crystal  space group  system  functional  remark  result
Cd6S3SeTe2  P3m1, No. 156  -  PET-OMAD-S (machine-learned potential)  -  incompressibility 50 GPa
Pb2GaSbO6  P4/mmm, No. 123  +2.25% uniaxial deformation along [110]  DFT (r2SCAN)  -  calculated E_g 1.1 eV
Mg7Li  P-6m2  -  LAK  doubtful: it includes the strain energy of another functional's geometry  formation energy 0.0 eV/atom
Ge2Ga2S5  P-3m1, No. 164  -  rev-vdW-DF2  -  N(E) within ~0.2 eV of E_F 0.098 states/eV per atom